DFT results

near-interface N_O in an a-SiO2/a-InGaZnO4 stack (6.5 Å deep in a-InGaZnO4, measured from interface 1) was studied in HISS (remark: one site in one model; includes a wider rearrangement of the stack; a lower state of another sort isn't counted; an unsure charge correction; the same calculation in HSE06 missed its lab check), where its trap energy ET − EV for the +5/+4 transition, with respect to the a-InGaZnO4 valence band equals 1.77 eV.